hexagonal Co2OS (P-6m2, #187)
functional: DFT-PBEsol
volume per atom: 10.0 Å3/atom

tetragonal Al2RuMo5 (P-4m2, #115)
functional: DFT-PBEsol
volume per atom: 14.7 Å3/atom